{"formula": "As₂Mg₂Sr", "sg": "P3̄m1", "xc": "HSE06 with spin-orbit coupling where it matters", "electron band mass [mₑ]": 0.36}
{"formula": "LaO₂Rb", "sg": "R3̄m", "xc": "r2SCAN", "computed minimum direct energy gap [eV]": 3.91}
{"formula": "L21 Co₂GaMn", "xc": "r2SCAN", "volumetric mass density [g cm⁻³]": 8.80, "atomisation energy per atom [eV/atom]": 4.10, "electronic DOS g(E_F) [per eV per atom]": 0.60}
{"formula": "Ba₃C₃CoN₃", "sg": "P6₃/m", "case": "temperature: 300", "xc": "Boltzmann equation in PET-OMat, on a structure that the potential relaxed and DFT didn't", "relative weight of the Wigner coherence term in κ_lat at 300 K (BTE with an ML interatomic potential) [%]": 6, "four-phonon scattering rate normalized to the total rate for heat-carrying phonons at 300 K (BTE with MLP force constants) [%]": 17, "Λ at κ_cum/κ_L = 0.5 (MLP-based phonon BTE, 300 K) [nm]": 35.7}
{"formula": "Ba₂Pt", "sg": "R3̄m", "xc": "linear response in r2SCAN", "EPC constant λ calculated with r2SCAN": 0.13}
{"formula": "CsO₆UV", "sg": "P2₁/c", "xc": "r2SCAN, of the electrons alone, at long wavelengths", "double refraction": 0.277, "optical index n": 1.946, "experiment": "refractive index 2.79 (at 589 nm, greatest principal value, synthetic anhydrous analogue of margaritasite)"}
{"formula": "diiron carbide (Fe₂C)", "sg": "Pnnm", "xc": "r2SCAN", "remark": "the magnetic order is undecided", "maximum local magnetic moment [μB]": 1.94, "magnetic polarization J [T]": 1.58, "magnitude of the spin polarisation P at the Fermi energy [%]": 67, "energy by which FM order is favored over the best competing order [meV per magnetic atom]": 3, "experiment": "Fe2C (ε): saturation moment per atom 1.15 μB"}
{"formula": "Li₃RbSe₄Ti", "sg": "P4̄3m", "xc": "r2SCAN+rVV10", "volume [Å³/atom]": 29.6}
{"formula": "La₆ScTl", "sg": "Fm3̄m", "xc": "r2SCAN", "volumetric mass density [g cm⁻³]": 6.77, "atomisation energy per atom [eV/atom]": 3.83, "electronic DOS g(E_F) [per eV per atom]": 1.373}
{"formula": "stannite Cu₂GeHgS₄", "sg": "I4̄2m", "xc": "r2SCAN with spin-orbit coupling", "Rashba parameter at the conduction band minimum (r2SCAN) [eV Å]": 0.07, "Rashba spin-orbit coupling strength at the top of the valence band in r2SCAN [eV Å]": 0.17, "r2SCAN VBM valley splitting [meV]": 0.000}
{"formula": "Cs2HfF6", "sg": "P-3m1", "xc": "HSE06", "computed band gap E_g [eV]": 9.68}
{"formula": "B₂F₇Rb", "sg": "P4̄2₁m", "xc": "r2SCAN+rVV10", "volume [Å³/atom]": 13.5}
{"formula": "BeB2C2", "sg": "Pbcm", "xc": "PBEsol, Reuss's bound at 300 K", "B_R (300 K, PBEsol) [GPa]": 142.1}
{"formula": "cesium trichlorochromate(II) (CsCrCl₃)", "sg": "I4/mcm", "xc": "HSE06+D3", "computed band gap E_g [eV]": 2.98}
{"formula": "Ba₂InSbSe₅", "sg": "Cmc2₁", "xc": "r2SCAN+rVV10", "largest principal effective mass of holes [mₑ]": 2.48, "vertical energy spacing from the valence band edge to the next band below [eV]": 0.58, "smallest vertical gap to the next band up among states near the conduction band edge [eV]": 0.18, "minimum splitting between the top two valence bands near the VBM [eV]": 0.39, "magnitude of the exchange splitting of the conduction band edge [eV]": 0.00, "abs(E_v↑ − E_v↓) [eV]": 0.00}
{"formula": "Cd3I5Br", "sg": "Pmmn", "xc": "r2SCAN+rVV10", "net magnetic moment μ [μB per atom]": 0.00}